Simulation summary

1. H interstitial near the amorphous Al₂O₃/amorphous SiO₂ interface, host a-Al₂O₃, depth from interface 2: 2.5 Å, bonded neighbors: 1 O at q = +1, 2 Al at q = -1: r²SCAN (remark: one site in one model; shallow levels aren't counted; its depth differs with its charge) stable charge state at the VBM of amorphous Al₂O₃ 1 e, defect charge state with the Fermi level at the conduction band edge of amorphous Al₂O₃ -1 e